Computed values

formula; case; theory; remark; Gibbs energy of the reactant complex relative to the separated reactants (25 °C) [kJ/mol]; Gibbs energy of the transition state relative to the separated reactants (Ge-F forms, Ge-Si breaks and H transfer, 25 °C) [kJ/mol]; Gibbs energy of the product complex relative to the separated reactants (25 °C) [kJ/mol]
reaction of the SiGe model cluster GeH₂(OH)-SiH₃ with HF₂⁻ and NH₄⁺ in water that breaks the Ge–Si bond; 3 extra explicit H2O, [preassociated etchant] = 1 M, direct route, no adduct; ωB97M-V/SMD//B3LYP-D4; this method missed its lab check; 22.8; 150.4; -18.6